{"compound": "chd adsorbed on Mo(110) precovered with 2.3 acac per nm²", "system": "1.75 nm² cell, acac: acetylacetonate, chd: 1,3-cyclohexadiene", "method": "rev-vdW-DF2", "remark": "the layer has a lower arrangement that the search missed", "d_min(C–Mo), adsorbate C to surface Mo [Å]": 2.23, "d_min(H–Mo), adsorbate H to surface Mo [Å]": 2.13, "r_max(C–C), adsorbate-internal bonds [Å]": 1.53}